Simulation summary

Formula	Case	Method	Remark	Transition level above valence band of 4H-SiC (0/-1) [eV]	Transition level below conduction band of 4H-SiC (0/-1) [eV]	Transition level above valence band of amorphous SiO2 (0/-1) [eV]	Transition level below conduction band of amorphous SiO2 (0/-1) [eV]
carbon dangling bond back-bonded to three silicon atoms near the interface of SiO₂ on the polar basal faces of 4H-SiC (model #2)	d = 0.9 Å into 4H-SiC, interface 2: SiO₂/C-face 4H-SiC(0001̄)	HSE06	one site in one model; this method failed its lab check	1.78	1.36	4.50	2.97